Computed values

[HSE06+D3(BJ)] C2H3CuClN in P21/m: enthalpy of formation = -0.10 eV atom⁻¹
[DFT-LDA] TlInCd2F4Cl2 in I4mm: enthalpy of formation = -1.74 eV atom⁻¹
[r2SCAN meta-GGA] LaLuCu2O2S2 in P4mm: enthalpy of formation = -2.22 eV atom⁻¹
[HSE06 hybrid DFT] Ti2Hf2CN3 in Imm2 (remark: doubtful: it includes the strain energy of another functional's geometry): enthalpy of formation = -1.61 eV atom⁻¹
[vdW-DF3-opt1] MgYAlGe2 in P3m1: enthalpy of formation = -0.55 eV atom⁻¹
[PET-OMAD-S (machine-learned potential)] ordered Sc0.625Al0.375N in Pmmm: enthalpy of formation = -1.71 eV atom⁻¹
[PBEsol+D3(BJ)] MgZnSn2P3Sb in P1: enthalpy of formation = -0.13 eV atom⁻¹
[r2SCAN meta-GGA] HfTa2N in P4/nmm: enthalpy of formation = -0.91 eV atom⁻¹